DFT results

Compound	System	Theory	Remark	Result
conversion of adsorbed CH2ICO and adsorbed oxygen into adsorbed CHICO and adsorbed OH on Ru(0001)	-	harmonic transition-state theory on rev-vdW-DF2	this method missed its lab check on barriers; the barrier may be too low, as DFT didn't follow the whole path; a reactant or product has no intact minimum	lg(k_rev/s⁻¹) at 300 °C, site-normalised, unit coverages -2.2
the gas-phase reaction Cu(hfac)2 + H2 → CuH(hfac) + Hhfac	hfac: hexafluoroacetylacetonato	transition-state theory on ωB97M(2)//PBE0-D3(BJ)	not checked against measurements; the saddle lies below the separated products; oxidative addition wasn't searched	log10(k_obs/s⁻¹) under pseudo-first-order conditions, 100 Pa co-reactant, 200 °C -9.6; log10(k_obs/s⁻¹) under pseudo-first-order conditions, 100 Pa co-reactant, 300 °C -7.1; log10(k_obs/s⁻¹) under pseudo-first-order conditions, 100 Pa co-reactant, 400 °C -5.3
aqueous conversion of [La(C2H4NO2)(H2O)8]²⁺ (tricapped trigonal prismatic, singlet, ligand bound by 1 carboxyl O) to [La(C2H4NO2)(H2O)7]²⁺ (dodecahedral, singlet, ligand bound by 1 carboxyl O)	balanced by liquid water; ligand, in any protonation state: glycinate	r2SCAN-D4/SMD//B3LYP-D4 with no outer waters	not checked against measurements	change in standard Gibbs free energy at 25 °C -5.0 kJ mol⁻¹
InGaZnO4 (amorphous, low density, 5.53 g/cm³)	Ga atom (bonded to 4 O; 2.44 Å from the defect) at interstitial H (charge -1; as a hydroxyl; nearest metals Zn at 2.4 Å, Ga at 2.4 Å, Ga at 2.5 Å, Ga at 2.6 Å and In at 2.7 Å)	HSE06 on r2SCAN geometries	such values missed their lab check; a learned potential made the glass; metals trap two of the electrons, and in HSE06 such forms are almost never as stable as charge +1; includes a lasting rearrangement of the glass	⁷¹Ga quadrupole coupling constant (C_Q) 14.5 MHz
gas-phase dissociative ionization e⁻ + TiPhCl3 → TiPhCl2 + Cl⁺ + 2 e⁻	-	r2SCAN-D4//ωB97X-D3(BJ)	not checked against measurements	thermochemical threshold at 0 K 17.48 eV
methylated amorphous SiO2 (a model of SiOCH), with 2.8 Si-CH3 and 1.4 OH per nm²	reaction O-[C5H13O2Si]* + MoO2Cl2 → O-MoO2Cl* + [C5H13O2Si]Cl at a full inhibitor layer of trimethoxy(propyl)silane (bound by Si(nPr)(OMe)3 + H* → SiC5H13O2* + CH4O; 0.7 per nm²), 1.45 nm² cell, gas at 10 Pa	transition-state theory on r2SCAN+rVV10	not checked against measurements; one patch of a glass that a learned potential made; the slab may have a lower form; with estimated vibrations	log10 of the prefactor of the reaction from the adsorbed state in s⁻¹ at 400 °C 13.2; log10 of the first-order rate constant for reaction of the adsorbed species, in s⁻¹, at 400 °C 2.6
bare Ru(0001) vs. methylated a-SiO2 as a SiOCH model (2.8 nm⁻² Si-CH3, 1.4 nm⁻² OH)	initial uptake of tricarbonyl(trimethylenemethane)ruthenium after the inhibitor butanal (100 Pa; a layer with a one-molecule gap in each cell wherever it stays), precursor gas at 10 Pa	transition-state theory on rev-vdW-DF2//r2SCAN+rVV10 (no better than guessing on published processes)	this method missed its lab check on sticking probabilities; first steps on ideal surfaces, not a film's selectivity; one patch of a glass that a learned potential made; the limits are for a further step that takes 1 s or no time; the slab may have a lower form; this approach missed its lab check on selectivity; uptake on Ru(0001) is rough; uptake on SiOCH may be too low	lower limit of log10 r_uptake(Ru(0001)) − log10 r_uptake(SiOCH) at 250 °C 5.7; lower limit of log10 r_uptake(Ru(0001)) − log10 r_uptake(SiOCH) at 350 °C 4.9; upper limit of the log10 uptake-rate ratio Ru(0001)/SiOCH at 250 °C 8.1; upper limit of the log10 uptake-rate ratio Ru(0001)/SiOCH at 350 °C 9.1
Si–N bond cleavage in Si(OH)3-NHCH3 (a cluster model of SiCN) by F⁻ in aqueous solution	3 additional explicit H₂O, etchant at 1 mol L⁻¹, associative reaction path	DLPNO-CCSD(T)/CBS//B3LYP-D4 plus ωB97M-V/SMD solvation	this method missed its lab check	relative Gibbs energy of the pre-reactive complex (25 °C, separated reactants as zero) 29.5 kJ mol⁻¹; G_rel of the 1st TS (forming Si–F bond, 25 °C, zero at separated reactants) 43.5 kJ mol⁻¹; Gibbs free energy at 25 °C of adduct intermediate Int1 referenced to the infinitely separated reactants 37.2 kJ mol⁻¹; free energy of the hydrogen-transfer transition state TS2 with respect to the isolated reactants at 25 °C 41.8 kJ mol⁻¹; ΔG of the second intermediate vs. separated reactants (adduct, 25 °C) 21.1 kJ mol⁻¹; Gibbs free energy of TS3 (H transfer) relative to the separated reactants at 25 °C 26.6 kJ mol⁻¹